Q: What does r2SCAN-D4//ωB97X-D3(BJ) give for the gas-phase reaction Hf(MeCp)2(CH3)2 + SiH(NH2)3 → HfH(MeCp)2(CH3) + Si(CH3)(NH2)3 (second reactant: a molecular model of a hydride on nitride; surface modeled: silicon nitride) (remark: not checked against measurements)?
A: The activation enthalpy at 298 K (from separated reactants, singlet path) is 66.9 kJ/mol.

Task: estimate the ωB97M-V//ωB97X-D3(BJ) result for the gas-phase insertion NbH3Cp2 + SiF2 → NbH2(SiHF2)Cp2 (remark: this method missed its lab check on activation energies).
Answer: activation enthalpy at 298 K (from separated reactants, singlet path) 2.8 kJ/mol